Ba4BiBrTe2 in I4/mmm; PBEsol+D3; single-crystal elastic constant C33 74.45 GPa; single-crystal elastic constant C44 8.65 GPa; ν_H 0.274; polycrystalline longitudinal sound velocity 3.096 km/s; S-wave velocity of the polycrystalline material 1.727 km/s; Debye temperature derived from elastic moduli 166.5 K
CMo2 in P-3m1; PBEsol+DMFT; largest long-lived d-shell local moment in the paramagnetic state 0.058 μB; largest instantaneous d-shell magnetic moment 1.748 μB; QP mass enhancement 1.104
Ga4SnSb2Te in I-42m, at 8 GPa; MS0; computed minimum direct band gap 0.849 eV
sodium hexafluoroniobate(V) (NaNbF6) in Fm-3m; AM05; E_form -3.18 eV per atom
hafnium zirconate (HfZrO4) in Pmmn, shear strain of +1.5% between the [010] and [100] directions; HSE06+BSE; refractive index at 589 nm including excitonic effects 2.305
CuIrS2 in P21/m; DFT-r2SCAN (remark: doubtful); directional harmonic mean hole mass ⟨1/m_h*⟩⁻¹ 0.726 m0
GaNSrZn in P4/nmm; DFT-r2SCAN; intrinsic resistivity at 300 K 15.9 μΩ cm
CaCu2GeSe4 in I-42m; PET-MAD-S 1.6 (machine-learned potential); E_form -0.74 eV per atom
MnAlO3 in R-3; SOGGA (remark: not the ground state); total magnetic moment per atom 0.80 Bohr magnetons per atom
Co4La3LuSi4 in I4mm; PET-OMat-S (machine-learned potential); E_form -0.67 eV per atom
MgNiPdAl in I4/mmm; PET-OMat-S (machine-learned potential); VRH shear modulus G 38.87 GPa; aggregate Young's modulus Y (VRH) 104.4 GPa; maximum zone-centre vibrational frequency of the computational cell 327.6 cm⁻¹; mixing enthalpy with respect to P4/mmm MgNi2Al and P4/mmm MgPd2Al 18.23 meV/atom; ν_H 0.343; polycrystalline longitudinal sound velocity 5.093 km/s
Bi2In3P in P3m1; DFT-r2SCAN; atomic volume 34.0 Å3/atom